DFT results

Calculations on interstitial H (charge -1; 1.1 Å into the amorphous Al2O3 from the interface; nearest its centre are H at 0.0 Å, Ga at 1.6 Å and Al at 2.3 Å) in a stack of amorphous Al2O3 on (-201) β-Ga2O3 with PBEsol on HSE06 geometries (remark: atoms' shifts narrowly missed their lab check; one small model of the interface; the glass has partly ordered) yield an initial-state Ga 2p binding-energy shift caused by the defect (one atom 1.6 Å from the defect's centre) of -0.90 eV, an initial-state Al 2p binding-energy shift caused by the defect (one atom 2.3 Å from the defect's centre) of -0.36 eV, an initial-state O 1s binding-energy shift caused by the defect (one atom 2.3 Å from the defect's centre) of -0.44 eV, an initial-state Al 2p binding-energy shift caused by the defect (one atom 2.5 Å from the defect's centre) of -0.34 eV, an initial-state O 1s binding-energy shift caused by the defect (one atom 2.5 Å from the defect's centre) of -1.04 eV and an initial-state O 1s binding-energy shift caused by the defect (one atom 2.6 Å from the defect's centre, the 3rd highest in value of 3 sorts there) of -0.98 eV.